First-principles data

Within RPBE//r²SCAN+rVV10, the reaction H(surface) + 1/2 I2(g) → I(surface) + 1/2 H2(g) on H-covered 4H-SiC(000-1) face (H:C = 1:1 in the top layer) after 6.1 H per nm² are replaced by I (cell area 0.98 nm²) (remark: r2SCAN+rVV10 missed its lab check on metals; on the hexagonally stacked one of this polytype's two terraces) is found to have a ΔE_r averaged over coverage from 0 to this value of 1.23 eV. The reaction O(surface) + 2 HF(g) → 2 F(surface) + H2O(g) on initially bare α-Al2O3(1-102), after replacing 6.6 O per nm² by 2 F each (1.22 nm² cell) was studied in HSE06//r²SCAN+rVV10 (remark: not checked against measurements; a rebuilt layer, which a real surface needn't reach), where its ΔE_r averaged over coverage from 0 to this value equals -2.01 eV and its mean differential reaction energy over the coverage step from 4.1 per nm² to this coverage equals -1.88 eV. Within HSE06//r²SCAN+rVV10, the reaction NH2(surface) + 1/2 F2(g) → F(surface) + 1/2 N2(g) + H2(g) on β-Si₃N₄(10-10) with surface densities of 4.5 nm⁻² NH₂ and 4.5 nm⁻² NH, following replacement of 0.8 nm⁻² NH₂ with F (cell area 1.32 nm²) (remark: not checked against measurements) is found to have a ΔE_r averaged over coverage from 0 to this value of -2.95 eV. The reaction H(surface) + HF(g) → F(surface) + H2(g) on Ge(100)-(2×1):H (one H on each dimer atom) with 3.1 H per nm² replaced by F (cell area 1.28 nm²) was studied in (RPA+rSE)@PBEsol//r²SCAN+rVV10 (remark: r2SCAN+rVV10 missed its lab check on metals), where its ΔE_r averaged over coverage from 0 to this value equals -0.56 eV.